DFT results

| Crystal | System | Functional | Remark | Ionisation energy [eV] |
|---|---|---|---|---|
| ordered MoSe0.5Te1.5 | 2D sheet, uniaxially strained in-plane by -0.5%, normal to a shortest lattice vector | optB88-vdW | doubtful | 5.0 |